Simulation summary

[DFT (r2SCAN)] RhSn2 (I4/mcm), +2% biaxial strain in the (110) plane (remark: without LO-TO splitting): highest zone-center phonon = 209 cm-1
[hybrid DFT (HSE06)] MnCoTe (F4̄3m, No. 216) (remark: doubtful: the run may have ended in a false, metastable or unconverged electronic or spin state; without LO-TO splitting): highest zone-center phonon = 239 cm-1
[hybrid DFT (HSE06)] Zr5Hg (P4/mmm), on the lattice of Zr5Zn (remark: without LO-TO splitting): highest zone-center phonon = 207 cm-1
[rVV10] SnI2 (C2/m) (remark: without LO-TO splitting): highest zone-center phonon = 125 cm-1